Calculated properties

compound & system & method & remark & result \\
\hline
hydroxylated (001) surface of anatase TiO$_{2}$ with 4.7 terminal OH groups per nm² & surface Ti atom (bonded to 6 O; 1.5 Å below the adsorbate-free surface's top heavy atom) beside the adsorbed product of the step O-H* + Ti(OMe)4 → O-Ti(OMe)3* + MeOH, coverage 0.78 per nm² & r²SCAN ΔSCF on r²SCAN+rVV10 geometries & its lab check passed, but had no case like this; the real surface's full reconstruction is left out; the product may have lower forms; less sure for a transition metal in a compound & initial-state part of the Ti 2p3/2 shift (relative to the substrate's own line) -0.14 eV \\
germanium (100) surface (2×1) whose dimers each carry one hydrogen atom and one SH group, with all the groups on the same side of the row & Ti atom (in Cl3Ti; bonded to 3 Cl, and to S of the surface) of the adsorbed product of the step S-H* + TiCl4 → S-TiCl3* + HCl, coverage 0.78 per nm² & r²SCAN ΔSCF on r²SCAN+rVV10 geometries & not checked against measurements; the product may have lower forms; less sure for a transition metal in a compound & initial-state part of the Ti 2p3/2 shift (relative to Ti bonded to 4 Cl in gaseous TiCl4) -0.57 eV \\